With r2SCAN, we obtain for BaSrAu<sub>4</sub> [Immm, no. 71] a unit cell dimension a of 4.759 Å, a b-axis lattice constant of 8.133 Å, a c-axis lattice parameter of 8.354 Å, a ρ of 10.40 g/cc, a mean nearest-neighbour distance of 2.974 Å and a closest atom–atom distance of 2.765 Å.
Calculations on an arsenic-for-nitrogen substitution (next to 4 In) in InGaN<sub>2</sub> [P-4m2, no. 115] (substituted fraction x = 1/16) with r2SCAN yield a unit cell dimension a of 3.395 Å, a c-axis lattice parameter of 9.655 Å, an average of the 4 shortest interatomic distances from the doping site of 2.449 Å and an atomic volume change ΔΩ/Ω<sub>0</sub> of 4.085 %.
Calculations on Li substituting for Au in YAuGa6 [P4/mmm] (1 in 4) with r2SCAN yield a unit cell dimension a of 4.467 Å, a c-axis lattice parameter of 7.575 Å, an average of the 8 shortest interatomic distances from the doping site of 2.542 Å and an atomic volume change ΔΩ/Ω<sub>0</sub> of -1.095 %.
With r2SCAN, we obtain for a hafnium-for-tantalum substitution in TaRuPd<sub>2</sub> [P4/mmm, no. 123] (substituted fraction x = 1/8) a unit cell dimension a of 3.837 Å, a c-axis lattice parameter of 4.065 Å, an average of the 12 shortest interatomic distances from the doping site of 2.799 Å and an atomic volume change ΔΩ/Ω<sub>0</sub> of 0.507 %.
With r2SCAN, we obtain for In<sub>5</sub>AlAs<sub>6</sub> [P-1, no. 2] a unit cell dimension a of 3.956 Å, a b-axis lattice constant of 7.980 Å and a c-axis lattice parameter of 8.896 Å.
With r²SCAN+D3(BJ), we obtain for Mo3ReSe8 [#44] a unit cell dimension a of 3.282 Å, a b-axis lattice constant of 26.03 Å and a c-axis lattice parameter of 5.730 Å.
With r2SCAN, we obtain for CuSn<sub>2</sub> [Fm-3m, no. 225] a unit cell dimension a of 6.428 Å, a ρ of 7.528 g/cc, a mean nearest-neighbour distance of 2.783 Å and a closest atom–atom distance of 2.783 Å.
With r2SCAN, we obtain for a chlorine-for-sulfur substitution (site 2 of 2) in Ca<sub>2</sub>Y<sub>3</sub>S<sub>6</sub> [C2/m, no. 12] (substituted fraction x = 1/18) a unit cell dimension a of 6.822 Å, a b-axis lattice constant of 11.80 Å, a c-axis lattice parameter of 6.919 Å, an average of the 5 shortest interatomic distances from the doping site of 2.900 Å and an atomic volume change ΔΩ/Ω<sub>0</sub> of -0.206 %.
Calculations on Ge substituting for Bi in BaLaNiBiO6 [Cm] (1 in 4) with r2SCAN (remark: doubtful) yield a unit cell dimension a of 9.879 Å, a b-axis lattice constant of 5.725 Å, a c-axis lattice parameter of 5.753 Å, an average of the 6 shortest interatomic distances from the doping site of 1.928 Å and an atomic volume change ΔΩ/Ω<sub>0</sub> of -3.259 %.
With r2SCAN, we obtain for Sr<sub>2</sub>Au<sub>3</sub>Al [Pmm2, no. 25] a unit cell dimension a of 4.113 Å, a b-axis lattice constant of 4.604 Å, a c-axis lattice parameter of 8.084 Å, a ρ of 8.604 g/cc, a mean nearest-neighbour distance of 2.829 Å and an average distance from Al to its 3 nearest neighbors of 2.546 Å.
Calculations on a vanadium-for-hafnium substitution (11-fold site) in Hf<sub>3</sub>NbAl<sub>2</sub> [P-3m1, no. 164] (substituted fraction x = 1/18) with r2SCAN yield a unit cell dimension a of 4.764 Å, a c-axis lattice parameter of 5.752 Å, an average of the 11 shortest interatomic distances from the doping site of 2.905 Å and an atomic volume change ΔΩ/Ω<sub>0</sub> of -1.086 %.
Calculations on a nickel-for-lithium substitution (site 2 of 2) in wurtz-kesterite Li<sub>2</sub>CoSnS<sub>4</sub> (substituted fraction x = 1/8) with r2SCAN yield a unit cell dimension a of 6.320 Å, a b-axis lattice constant of 6.705 Å, a c-axis lattice parameter of 10.10 Å, an average of the 4 shortest interatomic distances from the doping site of 2.298 Å and an atomic volume change ΔΩ/Ω<sub>0</sub> of -1.557 %.
Calculations on a cadmium-for-antimony substitution in paraelectric SbSI (substituted fraction x = 1/8) with r²SCAN+D3(BJ) yield a unit cell dimension a of 8.681 Å, a b-axis lattice constant of 4.008 Å, a c-axis lattice parameter of 10.42 Å, an average of the 3 shortest interatomic distances from the doping site of 2.676 Å and an atomic volume change ΔΩ/Ω<sub>0</sub> of 0.032 %.
Calculations on Hf substituting for Ti (site 1 of 2) in Ba4Ti3O10 [Fmm2] (1 in 6) with HSE06 yield a unit cell dimension a of 5.717 Å, a b-axis lattice constant of 29.25 Å, a c-axis lattice parameter of 5.737 Å, an average of the 6 shortest interatomic distances from the doping site of 2.084 Å and an atomic volume change ΔΩ/Ω<sub>0</sub> of 1.561 %.
With r2SCAN, we obtain for Ag substituting for Cu (site 2 of 2) in Cu2I3 [Cc] (1 in 12) a unit cell dimension a of 7.289 Å, a b-axis lattice constant of 12.68 Å, a c-axis lattice parameter of 7.215 Å, an average of the 4 shortest interatomic distances from the doping site of 2.783 Å and an atomic volume change ΔΩ/Ω<sub>0</sub> of 1.671 %.
Calculations on a lutetium-for-lead substitution in clausthalite (PbSe) (Lu doping level: 12.5%) with r2SCAN yield a unit cell dimension a of 6.140 Å, an average of the 6 shortest interatomic distances from the doping site of 2.891 Å and an atomic volume change ΔΩ/Ω<sub>0</sub> of -1.834 %.